First-principles data

crystal & symmetry & theory & canting angle from collinear alignment of the spin spiral's closest spins that rotate relative to each other [degrees] \\
\hline
ZnMg$_2$Cu$_2$O$_5$ & C2/m & r2SCAN & 65 \\